Calculations on a neutral Ba-on-In antisite in Ba2SrIn (P4mm) (32-atom cell) with DFT-r2SCAN yield a N(E) within ~0.4 eV of E$_{F}$ of 1.151 states/eV per atom.
With mBEEF, we obtain for GaMgPd$_{2}$Sr(100) (I$\bar{4}$m2, No. 119) (8.4 Å thin film) an E$_{vac}$ − E$_{F}$ of 3.63 eV.
Calculations on a Sr substitutional on Ba in BaGa$_{2}$Pt (R$\bar{3}$m, No. 166) (1 out of 8) with DFT-PBEsol yield a N(E) within ~0.4 eV of E$_{F}$ of 0.669 states/eV per atom.
With DFT-r2SCAN, we obtain for Al$_{6}$La$_{2}$Zn$_{3}$(10$\bar{1}$0) (P$\bar{6}$2m, No. 189) (6.7 Å thin film) a N(E) within ~0.2 eV of E$_{F}$ of 0.600 states/eV per atom.